| Formula | Space group | System | Functional | γ_surf [J m-2] |
|---|---|---|---|---|
| TiNbRu₄Al₂ | R3̄m, rhombohedral | (101̄0) facet, 6.2 Å slab | PBEsol | 3.01 |